Formula, Case, Method, Remark, Result
"diamond(100)-(2×1), with one H on each dimer atom, after replacing 15.8 H per nm² by Br", "removal of one surface atom as CBr2(g), surface area of 1.01 nm² per cell", r2SCAN+rVV10, "not checked against measurements; a rebuilt layer, which a real surface needn't reach; an upper bound; its electronic state is in doubt", "removal energy of the most easily removed site found, with surface species providing any ligands 5.33 eV"
"V_Si near the SiO2/Si(001) interface, model 3", "site with 4 bonded Si neighbours, 3.4 Å into Si from interface 1", DFT-HSE06, one site in one model, "net magnetic moment (spin only) in charge state -1 1 μ_B; shortest Si–Si internuclear distance across the vacancy with defect charge q = -1 3.21 Å; maximum on-site spin moment from Hirshfeld partitioning, on Si, charge state -1 0.24 μ_B"
V_Ga near the interface of SiO2 on polar GaN surfaces, "3.3 Å into the GaN from interface 1 (Ga-face (0001) GaN against SiO2), site bonded to 4 N", DFT-r2SCAN, one site in one model; one charge is only metastable; a broken-symmetry spin state; the same calculation in HSE06 missed its lab check, "ε(+1/0) − E_VBM, GaN -0.02 eV"
Si, "substitutional B next to the Ni interstitial, charge 0, spin 1/2, about Cs symmetry, nucleus: Si with 4 Si at 2.35 to 2.38 Å, 4.4 Å from the atom with the most spin, mean of 2 alike", DFT-HSE06, -, Voronoi atomic spin population ρ 0.009 electrons; integrated s spin density inside the atomic PAW sphere 0.001 electrons; integrated p spin density inside the atomic PAW sphere 0.003 electrons